Simulation summary

When a two-atom system of uncharged Cl and Lu in free space (putative electronic ground state) is calculated with scalar-relativistic r²SCAN, the HOMO energy at 0.7 Å is -3.62 eV, the HOMO energy at 0.8 Å is -2.79 eV, the HOMO energy at 0.9 Å is -3.35 eV, the HOMO energy at 1 Å is -4.00 eV, the HOMO energy at 1.1 Å is -3.71 eV and the HOMO energy at 1.2 Å is -3.79 eV.
We ran scalar-relativistic r²SCAN on an isolated pair of neutral Be and Os atoms (lowest electronic state found) and found that its HOMO energy at 1 Å is -4.42 eV, its HOMO energy at 1.1 Å is -5.10 eV, its HOMO energy at 1.2 Å is -4.79 eV, its HOMO energy at 1.3 Å is -4.68 eV, its HOMO energy at 1.4 Å is -4.79 eV and its HOMO energy at 1.5 Å is -4.66 eV.
We ran scalar-relativistic r²SCAN on an isolated pair of neutral Co and Ta atoms (lowest electronic state found) and found that its HOMO energy at 1.3 Å is -3.62 eV, its HOMO energy at 1.4 Å is -3.66 eV, its HOMO energy at 1.5 Å is -3.70 eV, its HOMO energy at 1.6 Å is -3.75 eV, its HOMO energy at 1.8 Å is -3.85 eV and its HOMO energy at 2 Å is -3.90 eV.
We ran scalar-relativistic r²SCAN on a two-atom system of uncharged He and Pt in free space (putative electronic ground state) and found that its HOMO energy at 1.4 Å is -5.36 eV, its HOMO energy at 1.5 Å is -5.18 eV, its HOMO energy at 1.6 Å is -5.02 eV, its HOMO energy at 1.8 Å is -5.36 eV, its HOMO energy at 2 Å is -5.29 eV and its HOMO energy at 2.2 Å is -5.27 eV.
When a two-atom system of uncharged Ne and Ge in free space (putative electronic ground state) is calculated with scalar-relativistic r²SCAN, the HOMO energy at 1.6 Å is -4.17 eV, the HOMO energy at 1.8 Å is -4.28 eV, the HOMO energy at 2 Å is -4.39 eV, the HOMO energy at 2.2 Å is -4.48 eV, the HOMO energy at 2.4 Å is -4.55 eV and the HOMO energy at 2.6 Å is -4.60 eV.
We ran scalar-relativistic r²SCAN on a two-atom system of uncharged Li and In in free space (putative electronic ground state) and found that its HOMO energy at 0.1 Å is -5.87 eV, its HOMO energy at 0.125 Å is -5.93 eV, its HOMO energy at 0.15 Å is -5.94 eV, its HOMO energy at 0.2 Å is -6.08 eV, its HOMO energy at 0.25 Å is -5.95 eV and its HOMO energy at 0.3 Å is -5.68 eV.
We ran scalar-relativistic r²SCAN on a two-atom system of uncharged H and O in free space (putative electronic ground state) and found that its HOMO energy at 0.25 Å is -9.15 eV, its HOMO energy at 0.3 Å is -8.97 eV, its HOMO energy at 0.35 Å is -8.83 eV, its HOMO energy at 0.4 Å is -8.71 eV, its HOMO energy at 0.45 Å is -8.61 eV and its HOMO energy at 0.5 Å is -8.51 eV.
We ran scalar-relativistic r²SCAN on an isolated pair of neutral Si and Ta atoms (lowest electronic state found) and found that its HOMO energy at 0.6 Å is -4.05 eV, its HOMO energy at 0.7 Å is -4.10 eV, its HOMO energy at 0.8 Å is -4.39 eV, its HOMO energy at 0.9 Å is -4.29 eV, its HOMO energy at 1 Å is -4.23 eV and its HOMO energy at 1.1 Å is -4.35 eV.